Simulation summary

With PBEsol at r2SCAN's lattice, we obtain for Mg on a lattice site in silicon (charge 0, C3v but nearly Td symmetry) a ⟨d(Mg–Si)⟩ (defect Mg, 4 neighbors, 64-site cell, 1 k-point) of 2.556 Å.